rhombohedral Ir₃₂ZnAl₃₁ (R3m, rhombohedral); r2SCAN; bulk modulus: 246 GPa
tetragonal Pt₂CuGa (I4/mmm, tetragonal); r2SCAN; bulk modulus: 214 GPa
trigonal Sc₂AuB₃ (P-3m1, trigonal); r2SCAN; bulk modulus: 157 GPa
rhombohedral bismuth magnesium titanate (Bi₂MgTiO₆) (R3, rhombohedral), Liᵢ; r2SCAN, against HSE06's band edges; defect's donor level, below the conduction-band bottom: 0.58 eV; defect's acceptor level, above the valence-band top: 3.43 eV; defect's deepest level, from the nearer band edge: 0.58 eV